Simulation summary

crystal & space group & method & result \\
\hline
Ho3ScO6 & R-3 & HSE06 & maximum phonon frequency ω$_{max}$ at Γ (HSE06, no NAC) 649 cm⁻¹; maximum IR mode intensity calculated with HSE06 2520 km/mol per formula unit; volume-normalised total infrared band strength at the HSE06 level 59.78 km/mol per Å³; HSE06-calculated ratio of the strongest infrared line's strength to the summed strength of all lines 30 %; position of the strongest IR peak (HSE06) 338 cm⁻¹ \\
pyrochlore O$_{7}$Sm$_{2}$Zr$_{2}$ (111) & - & r²SCAN & surface energy σ 1.1 J/m2 \\
SrY2O4 & Pnma & an optimally tuned hybrid (PBE-based, with a spin-orbit correction) & calculated band gap indirectness (E$_{dir}$ − E$_{g}$) from the optimally tuned hybrid 0.00 eV \\
HgLaNi & Cmcm, #63 & r²SCAN & total magnetic moment per atom 0.0 μB/atom \\